Crystal  Symmetry  System  Functional  Surface formation energy [J/m^2]
(010) monoclinic C2 N1 Y6 surface  C2/m  7.1 Å film  PBEsol  1.4
(110) cubic Al1 Ir1 Mg1 Rh1 surface  F-43m  6.4 Å film  r2SCAN  2.2